| crystal | symmetry | functional | CIELAB lightness L* | CIELAB red-green coordinate a* | CIELAB b* | chroma C* |
|---|---|---|---|---|---|---|
| Al2 Cu2 Pt1 Rh1 Ti2 | P-4m2, No. 115 | r2SCAN | 75 | 3 | 9 | 10 |
| La2 Pd1 Rh2 | Immm, No. 71 | r2SCAN | 79 | 1 | 0.00 | 1 |
| Ca2 Ga1 Pt4 Zn3 | P-4m2, No. 115 | r2SCAN | 84 | -1 | 8 | 8 |
| YZrAg6 | Pmm2 | r2SCAN | 77 | 3 | 6 | 7 |
| Co1 Hf1 Si1 | P4/nmm, No. 129 | r2SCAN | 78 | 0.00 | 15 | 15 |
| Cu1 Hf1 Rh1 | Cmcm, No. 63 | r2SCAN | 77 | 2 | 4 | 4 |
| Ga2 Sn3 Y3 | Cmcm, No. 63 | r2SCAN | 80 | 1 | 2 | 2 |
| Ru4 Ti5 Zn1 | P4/mmm, No. 123 | r2SCAN | 81 | 1 | -1 | 1 |
| VMnAs | P4/nmm | r2SCAN | 75 | 2 | 3 | 3 |
| Al2 Ga1 Hf3 Pd1 Rh2 | Amm2, No. 38 | r2SCAN | 78 | 1 | 0.00 | 1 |
| Ni2 Pd1 Zn4 | I4/mmm, No. 139 | r2SCAN | 81 | 3 | 11 | 11 |
| ZrRhPdCu | F-43m | r2SCAN | 76 | 5 | -3 | 5 |
| Pd3 Y4 Zn1 | Pmm2, No. 25 | r2SCAN | 78 | -2 | 9 | 9 |
| Sc8CP3Se4 | R-3m | r2SCAN | 64 | -2 | -2 | 3 |
| Ta2CAs | R3m | r2SCAN | 73 | -2 | -1 | 2 |
| In1 Mg12 Sn3 | P4/mmm, No. 123 | r2SCAN | 90 | -1 | 1 | 1 |
| Co2 Hf1 Pd1 | P4/mmm, No. 123 | r2SCAN | 81 | -3 | 0.00 | 3 |
| Ca5RhPd4 | P4/mmm | r2SCAN | 84 | -1 | 12 | 12 |
| Ba2 In1 Zn2 | Cmmm, No. 65 | r2SCAN | 83 | -5 | 6 | 8 |
| P1 Sc1 Se1 | Pnma, No. 62 | r2SCAN | 72 | -1 | -2 | 2 |
| Y2Ir3AuGe4 | P-4m2 | r2SCAN | 72 | 6 | 9 | 11 |
| Ag2 La1 Pd5 | I4/mmm, No. 139 | r2SCAN | 79 | 1 | 4 | 4 |
| Fe1 Mg1 Rh1 | P4/nmm, No. 129 | r2SCAN | 79 | 2 | 0.00 | 2 |
| Al13 Pd2 | P-1, No. 2 | r2SCAN | 91 | 1 | 0.00 | 1 |